When Rb2In2As2O (space group No. 12) is calculated with DFT (PBEsol), the G_H is 17.59 GPa, the Hill-averaged Young's modulus is 43.58 GPa, the Poisson's ratio (Voigt–Reuss–Hill average) is 0.239, the speed of sound (longitudinal, polycrystalline) is 3.216 km s⁻¹, the speed of sound (shear waves, polycrystal) is 1.884 km s⁻¹ and the Θ_D (elastic) is 207.0 K.
We ran DFT (PBEsol) on a neutral He interstitial in KH4MnO2Cl3 (space group P-1) (44-atom cell) and found that its total spin moment per cell is 20 Bohr magnetons and its max. atomic spin moment m_s is 4.271 Bohr magnetons.
We ran BEEF-vdW on Sc5ZrP6 (space group No. 12) and found that its D(E) averaged from about 0.4 eV below to about 0.4 eV above E_F is 0.203 states/eV per atom.
We ran HISS on a neutral oxygen vacancy (V_O) in BaSr2AlO (space group No. 47) (30 atoms/cell) and found that its D(E) averaged from about 0.4 eV below to about 0.4 eV above E_F is 0.646 states/eV per atom.
When a neutral Ga vacancy (site 4 of 6) in InGa6AlP8 (space group P1) (32-atom cell) is calculated with LAK, the calculated largest energy gap near the Fermi level is 0.734 eV and the calculated E_LUMO − E_HOMO is 0.000 eV.
We ran HSE06+D3 on a sheet of Nb2Mo2O11 (space group R-3m) (1 layer) and found that its calculated smallest direct gap is 3.725 eV.
We ran rVV10 on Ta9As2Te16 (space group No. 1) (dopants close together) (remark: doubtful: the cells may differ in a second way, such as a distortion that only some of them made, so their differences needn't come from the stated change) and found that its defect pairing energy (negative when pairing is favourable) is 0.144 eV.
When Na substituting for K in KInP (space group C2/m) (1 in 12) is calculated with HSE06 hybrid DFT, the calculated largest energy gap near the Fermi level is 1.106 eV and the calculated E_LUMO − E_HOMO is 1.106 eV.
We ran BEEF-vdW on CoCuInBi (space group No. 26) (remark: doubtful: it includes the strain energy of another functional's geometry) and found that its E_f is 0.3 eV/atom.
When Nb substituting for Cd in stannite Cu2CdGeSe4 (space group I-42m) (1 in 4) is calculated with HSE06 hybrid DFT, the calculated E_LUMO − E_HOMO is 0.000 eV.
When the (100) Au2Cu2Sn surface (space group No. 127) (t_film = 3.5 Å) is calculated with DFT-LDA (remark: doubtful: it includes the strain energy of another functional's geometry), the surface energy σ is 1.5 J/m^2.
When FrCoF3 (space group No. 194) is calculated with TASK, the calculated E_LUMO − E_HOMO is 0.000 eV.
When a neutral calcium vacancy (V_Ca) in CaMg2PAs (space group No. 156) (45 atoms/cell) is calculated with r2SCANh, the calculated largest energy gap near the Fermi level is 1.873 eV, the total spin moment per cell is 2 Bohr magnetons and the max. atomic spin moment m_s is 0.101 Bohr magnetons.
When a neutral Te vacancy (next to 3 Cd and 1 Hg) in Cd3HgSe2Te2 (space group Pm) (32-atom cell, from the pure elements) is calculated with r2SCAN meta-GGA, the formation energy E_f is 1.7 eV.
When the (11-20) SrAl2H2 surface (space group No. 164) (t_film = 11.3 Å) is calculated with HSE06 hybrid DFT (remark: doubtful: it includes the strain energy of another functional's geometry), the surface energy σ is 1.2 J/m^2.
When Ta3S4 (space group No. 176) is calculated with LAK, the calculated band gap is 0.0 eV.